DFT results

crystal	space group	system	method	remark	result	observed
Y2RhGe6(0 0 1)	Cmce, No. 64	-	r²SCAN	on (001), next to Ge	dissociative adsorption barrier of gas-phase H2O (r2SCAN) 0.15 eV; r2SCAN activation energy for dissociation of adsorbed H2O 0.42 eV; DFT-r2SCAN transition-state energy for bond cleavage in H2O 0.15 eV; dissociative chemisorption energy of H2O with fragments on neighbouring sites at the r²SCAN level -0.66 eV	-
Sc24Mg8B32F3	P3m1, No. 156	-	r²SCAN	-	formation energy ΔE_cp relative to the most competing phases 29 meV/atom; cohesion energy 5.53 eV/atom; total DOS at the Fermi energy 0.47 per eV per atom	-
In2Mo4N3	P-6m2, No. 187	-	r²SCAN	-	ρ 9.17 g/cm3; formation energy ΔE_cp relative to the most competing phases 172 meV/atom; cohesion energy 4.84 eV/atom; total DOS at the Fermi energy 0.44 per eV per atom	-
NaTi4S8(3 1 1)	F-43m, No. 216	-	r²SCAN	-	surface energy γ 0.39 J/m2	-
Ir3Be2Al(11-20)	P-3m1, No. 164	-	r²SCAN	-	surface energy γ 2.69 J/m2	-
Sc2NiGe6(0 0 1)	C2/m, No. 12	ISPIN = 1	r²SCAN+rVV10	-	surface energy γ 1.34 J/m2	-
Hf8O15	P1, No. 1	-	r²SCAN	-	shear modulus μ 111 GPa; Young's modulus 283 GPa	-
Ir2SnSi2	I4/mmm, No. 139	-	r²SCAN+rVV10	-	enthalpy of formation -0.33 eV/atom	-
ZrPtIn	F-43m, No. 216	-	r²SCAN	-	ρ 10.11 g/cm3; formation energy ΔE_cp relative to the most competing phases 65 meV/atom; cohesion energy 5.46 eV/atom; total DOS at the Fermi energy 1.26 per eV per atom	-
FeTi2TaO8	Pmma	-	r²SCAN+U	-	shear modulus μ 59 GPa; Young's modulus 158 GPa	-
NiHfO3	R3c, No. 161	-	PBEsol	-	largest site-resolved magnetic moment 1.39 μ_B; net magnetization 0.00 T; energy advantage of parallel spin alignment over the best alternative arrangement -65 meV per magnetic atom	-
Ag3AlO4(3 1 0)	P-43n, No. 218	-	r²SCAN	perhaps lowered by a distortion	surface energy γ 0.80 J/m2	-
RbLuO2	P63/mmc, No. 194	-	r²SCAN	-	ρ 7.49 g/cm3; formation energy ΔE_cp relative to the most competing phases -101 meV/atom; cohesion energy 5.64 eV/atom	RbLuO2 (R-3m): density = 7.6 g/cm³
NiAl2GeO6	Pna21, No. 33	-	r²SCAN+U	-	average volume per atom 9.5 Å^3/atom	-
Ba3Mo2O9	R-3c, No. 167	-	r²SCAN+U	-	ε(0) 17.8	-
Cu2MgSiTe4	I-42m, No. 121	-	r²SCAN	-	ρ 5.17 g/cm3; formation energy ΔE_cp relative to the most competing phases 24 meV/atom; cohesion energy 3.25 eV/atom	-
Be2SiS2Br4	Fdd2, No. 43	-	r²SCAN	-	average volume per atom 23.9 Å^3/atom	-
NbRhSn	F-43m, No. 216	-	r²SCANh	-	calculated energy gap 1.36 eV	-
Mn4VN5	P63/mmc	-	r²SCAN	-	bulk elastic modulus 224 GPa	-
MnWO4	P2/c, No. 13	-	r²SCAN+U	-	η_OER 0.95 V; reaction free energy of the OH* → O* step 2.18 eV; OH adsorption free energy 1.19 eV	-
ScZrAl19B42	Pm	-	r²SCAN	-	enthalpy of formation -0.12 eV/atom	-
Sc2Hf3CN4	I4/mmm, No. 139	-	r²SCAN	-	shear modulus μ 193 GPa; Young's modulus 459 GPa	-
Sr4AcAsSe4	I4/mmm, No. 139	-	r²SCAN+rVV10	-	bulk elastic modulus 50 GPa	-
BeZr4Ta2Br12(1 0 0)	P-1, No. 2	-	r²SCAN+rVV10	-	surface energy γ 0.19 J/m2	-
TcAl2	I4/mmm	-	r²SCAN	-	current spin polarisation (positive for majority spin) -5 %; minimum plasma frequency over all directions 3.55 eV; plasma frequency maximized over polarization directions 3.84 eV; ρ_0λ 13.8 10⁻¹⁶ Ω m²; ρλ along the best axis 12.3 10⁻¹⁶ Ω m²; ρλ along the worst axis 14.6 10⁻¹⁶ Ω m²	-
CuMnS2	Pnma, No. 62	-	r²SCAN	-	shear modulus μ 31 GPa; Young's modulus 82 GPa	-
ZrNbC2	I41/amd, No. 141	-	r²SCAN	-	calculated energy gap 0.00 eV	-
Be2TeSe	Pna21	-	HSE06	-	calculated energy gap 3.46 eV	-
Li2Ca6Mg3ZrS12(0 1 0)	Cm, No. 8	-	r²SCAN+rVV10	-	surface energy γ 0.85 J/m2	-
Mg2NiF6	P42/mnm	(110) surface	r²SCAN	-	CO adsorption energy E_ads from the exchange-correlation functional used in this trial -0.87 eV; CO bond length after adsorption 1.121 Å	-
SiTe2	I-43m, No. 217	ISPIN = 1	r²SCAN+rVV10	-	ρ 3.76 g/cm3; cohesion energy 3.29 eV/atom	SiTe2 (CdI2 type, P-3m1): density = 4.39 g/cm³ (pycnometry)
Na3LaAs2(11-20)	P-3m1, No. 164	-	r²SCAN	-	surface energy γ 0.55 J/m2	-